* low-density a-InGaZnO4 model with ρ = 5.53 g·cm⁻³, In atom (bonded to 5 O at 2.03 to 2.25 Å), pristine, quenched model 6: HSE06 on r²SCAN geometries (remark: such values missed their lab check, which had only other elements; a learned potential made the glass) quadrupole coupling C_Q of ¹¹⁵In -242 MHz